DFT results

VSb3(PO4)6 in P1 was studied in r²SCAN+U, where its nearest-neighbour P–O distance equals 1.48 angstrom, its nearest-neighbour Sb–O distance equals 1.96 angstrom and its nearest-neighbour V–O distance equals 1.97 angstrom.